Calculated properties

According to PBE0-D3(BJ)//ωB97X-D3(BJ), the gas-phase abstraction MoOCl4 + SiCl3 → MoOCl3 + SiCl4 (remark: the same calculation in ωB97M-V missed its lab check on transition metals' reaction enthalpies) has an enthalpy change from reactants to products at 298 K of -244.9 kJ mol⁻¹.
At the r2SCAN-D4//PBE0-D3(BJ) level, the gas-phase reaction SiPh(OMe)3 → SiHPh(OMe)2 + HCHO (remark: not checked against measurements) shows a reaction enthalpy change, ΔH_rxn (298 K) of 212.1 kJ mol⁻¹.
According to r2SCAN-D4//ωB97X-D3(BJ), the formation of RhH2Cl(CO)2 from RhCl(CO)2 and H2 by gas-phase oxidative addition (remark: the same calculation in ωB97M-V missed its lab check on transition metals' reaction enthalpies; a species has a lower, rearranged form) has an enthalpy change from reactants to products at 298 K of -27.9 kJ mol⁻¹.
At the PW6B95-D3(BJ)//ωB97X-D3(BJ) level, the gas-phase reaction Hf(N(CH3)2)3Cp + HOSiH2OSiH2OH → Hf(OSiH2OSiH2OH)(N(CH3)2)2Cp + HN(CH3)2 (second reactant: a molecular model of a pair of neighbouring silanols; surface modeled: silica) (remark: not checked against measurements) shows an enthalpy change from reactants to products at 298 K of -125.9 kJ mol⁻¹.